V_O–N complex near the a-Al2O3/bixbyite In2O3(001) interface, at a depth of 2.4 Å from interface 1 in bixbyite In2O3 / HISS (remark: one site in one model; a metastable level in HSE06; includes a wider rearrangement of the stack; the same calculation in HSE06 missed its lab check) / ε(+2/+1) above E_V of bixbyite In2O3 2.35 eV